DFT results

Within rev-vdW-DF2, Sb2SnTeSe4 [P1] is found to have a mixing enthalpy with respect to P1 Sb₂SnSe₅ and P1 Sb₂SnTe₅ of 4.988 meV per atom.